Simulation summary

When orthorhombic HgSe in Pnma (-1.5% biaxial strain in the (100) plane) is calculated with HSE06+D3(BJ), the calculated smallest direct gap is 0.766 eV, the energy relative to the unstrained cell is 2.636 meV/atom and the mean in-plane stress, positive in tension is -1.060 GPa. In experiments on unstrained HgSe (F-43m), the band gap is 0.0 eV (zero-gap material).
We ran HSEsol on RhBr3 in C2/m (at 4 GPa) and found that its calculated smallest direct gap is 2.361 eV.